DFT results

Formula  Symmetry  Case  Functional  Remark  Result  expt.
alpha-iron  -  -  PBE  -  density of states N(E) averaged over approximately EF ± 0.2 eV 0.929 states/eV per atom; average electron speed at the Fermi level 4.221 10⁵ m/s; spin polarization ratio near the Fermi energy 45.67 %; max. atomic spin moment ms 2.137 μ_B  ordered moment = 2.2 μB (bcc, for Fe, 0 K, neutron diffraction)
ZrTiTe4  -  sheet  WC  doubtful  density of states N(E) averaged over approximately EF ± 0.2 eV 0.340 states/eV per atom  -
rhombohedral SnNiCuAg  R3m, No. 160  P = 10 GPa  LDA  -  density of states N(E) averaged over approximately EF ± 0.2 eV 0.397 states/eV per atom  -
cubic palladium monosilicide  P213, No. 198  with the lattice vectors of CoSi  LAK  -  density of states N(E) averaged over approximately EF ± 0.2 eV 0.276 states/eV per atom  -
hexagonal CuIr  P-6m2, No. 187  -0.75% [1-100] uniaxial strain  LDA  -  density of states N(E) averaged over approximately EF ± 0.2 eV 1.186 states/eV per atom; average electron speed at the Fermi level 3.047 10⁵ m/s  -
monoclinic CrNbP8  C2, No. 5  -  TPSS  -  density of states N(E) averaged over approximately EF ± 0.2 eV 0.270 states/eV per atom  -
monoclinic Mo3W2Ta  Pm, No. 6  +1.5% [100] uniaxial strain  r2SCAN  -  density of states N(E) averaged over approximately EF ± 0.2 eV 0.407 states/eV per atom  -
TaWO4  Cmmm  -  WC  -  density of states N(E) averaged over approximately EF ± 0.2 eV 0.443 states/eV per atom  -
NaBi3  Pm-3m  -  PBE  -  density of states N(E) averaged over approximately EF ± 0.2 eV 0.597 states/eV per atom  -
trigonal titanium disulfide  P-3m1, No. 164  -  LDA (VWN)  -  density of states N(E) averaged over approximately EF ± 0.2 eV 0.207 states/eV per atom; average electron speed at the Fermi level 3.561 10⁵ m/s  -
Fe2Co2N  P4/mmm  +1.6% biaxial strain in the (001) plane, other dimensions held  r2SCAN  -  density of states N(E) averaged over approximately EF ± 0.2 eV 0.803 states/eV per atom; spin polarization ratio near the Fermi energy -77.09 %; max. atomic spin moment ms 2.824 μ_B  -
tetragonal Au2CaSi2  I4/mmm, No. 139  P = 6 GPa  BLYP  -  density of states N(E) averaged over approximately EF ± 0.2 eV 0.251 states/eV per atom  -